Computed values

BN (P-6m2), neutral B interstitial (B_i), (0001) biaxial strain ε = -3%, 36-atom cell, B-rich limit by rev-vdW-DF2 => formation energy E_f 6.01 eV
InBTeF4 (F-43m), neutral In vacancy, 28-atom cell, from the pure elements by DFT (r2SCAN) => formation energy E_f 3.26 eV
InGaAl2O6 (R3), neutral Ga-on-Al antisite defect (Ga_Al) (site 2 of 2), 40-atom host supercell, chemical potentials taken from the elemental phases by optB88-vdW (remark: doubtful: it includes the strain energy of another functional's geometry) => formation energy E_f 3.51 eV
AlSi2TaO8 (I-4m2), neutral O interstitial (O_i), 24-atom host supercell, chemical potentials taken from the elemental phases by DFT (LDA) => formation energy E_f 1.81 eV
Mg2CdZnS4 (R3m), neutral Mg vacancy (V_Mg) (site 2 of 2), 32-atom host supercell, chemical potentials taken from the elemental phases by MACE-MPA-0 (machine-learned potential) => formation energy E_f 4.91 eV
Nb3MoS4Se4 (Pm), neutral Se vacancy (V_Se) (site 1 of 4), 24-atom host supercell, chemical potentials taken from the elemental phases by DFT (LDA) (remark: doubtful: it includes the strain energy of another functional's geometry) => formation energy E_f 2.83 eV
HfNbCN (P3m1), neutral N vacancy, 36-atom cell, from the pure elements by SevenNet-0 (machine-learned potential) => formation energy E_f 2.14 eV
In3GaTe2Se2 (P3m1), neutral In vacancy (site 3 of 3), 32-atom cell, from the pure elements by DFT (LDA) (remark: doubtful: it includes the strain energy of another functional's geometry) => formation energy E_f 2.02 eV
HfZrO4 (P21/c), neutral Zr-on-Hf antisite defect (Zr_Hf), 36-atom host supercell, chemical potentials taken from the elemental phases by DFT-PBEsol (remark: doubtful: it includes the strain energy of another functional's geometry) => formation energy E_f 0.39 eV
LaYCl6 (P-6), neutral O interstitial (O_i), 24-atom host supercell, chemical potentials taken from the elemental phases by MACE-MPA-0+D3(BJ) (machine-learned potential) => formation energy E_f 0.27 eV
trigonal Se (P3221), neutral vacancy (V_Se), 27-atom host supercell, chemical potentials taken from the elemental phases by r2SCAN+D3(BJ) (remark: doubtful: it includes the strain energy of another functional's geometry) => formation energy E_f 1.29 eV
InAlP2 (P-4m2), neutral In vacancy, 32-atom cell, from the pure elements by DFT-PBEsol => formation energy E_f 4.34 eV